| Formula | Space group | System | Method | Remark | Result | measured |
|---|---|---|---|---|---|---|
| Fe₂CoMn | P4/mmm, no. 123 | - | MEAM (force field) | - | atomic volume 12 Å^3/atom | - |
| ScAgS₂O₈ | C2/m, no. 12 | - | DFT (r2SCAN) | - | atomic volume 14 Å^3/atom | - |
| TiWTe₄ | Cm, no. 8 | - | r²SCAN+rVV10 | - | density ρ 7.979 g/cm3; average nearest-neighbor distance 2.733 Å; a-axis length 14.36 Å; cell parameter along the b axis 3.517 Å; c-axis lattice parameter 6.603 Å; β (conventional cell) 112.2 degrees | - |
| Cu2InAlO4 | P2/m | at 4.5 GPa | DFT (PBEsol) | doubtful | average ε_∞ 5.535; orientationally averaged refractive index in the long-wavelength limit 2.353 | - |
| Cd₂BaCs₂Te₄ | C2/m, no. 12 | - | DFT (r2SCAN) | doubtful | harmonic average of the effective mass of holes over crystal directions 0.787 m0 | - |
| ZrS₃ | Cmcm, no. 63 | +1% axial strain in the [001] direction | MN12-SX | - | calculated band gap 2.1 eV | unstrained ZrS3 (monoclinic, P21/m): optical gap 2.17 eV (single crystal, optical transmission) |
| Al₃NiPd₂Zr₃ | P6̄2m, no. 189 | +0.5% axial strain in the [112̄0] direction | DFT (r2SCAN) | - | density of states within about 0.2 eV of the Fermi energy 0.391 states/eV per atom; E_strain 0.138 meV per atom; applied uniaxial stress (σ > 0 for tension) 0.724 GPa | - |
| LaMg₂As₂ | P3̄m1, no. 164 | +4.5% (0001) biaxial strain, out-of-plane dimension fixed | DFT (PBEsol) | - | density of states within about 0.2 eV of the Fermi energy 0.466 states/eV per atom; E_strain 40.13 meV per atom; average in-plane normal stress (+ tensile, − compressive) 5.463 GPa | - |
| TiW₂ZrC₄ | C2/m, no. 12 | +2.4% (001) biaxial strain, out-of-plane dimension fixed | DFT (PBEsol) | - | density of states within about 0.2 eV of the Fermi energy 0.344 states/eV per atom; E_strain 27.74 meV per atom; average in-plane normal stress (+ tensile, − compressive) 16.34 GPa | - |
| NbB₂ | P6/mmm, no. 191 | lattice fixed to that of CrB₂ | DFT (PBEsol) | - | average nearest-neighbor distance 1.888 Å; mean bond length between the Nb site and its 12 nearest neighbours 2.250 Å | - |
| Au₃W | Pmmn, no. 59 | - | hybrid DFT (HSE06) | - | calculated band gap 0.0 eV | - |
| RhSeBr | P3m1, no. 156 | lattice fixed to that of RhTeBr | hybrid DFT (HSE06) | - | calculated smallest direct gap 2.064 eV | - |